Calculated properties

Calculations on the CsZnAs (11-20) surface in No. 187 (thickness t = 10.6 Å) with HISS+SOC yield a conduction band minimum below the vacuum level of 1.91 eV.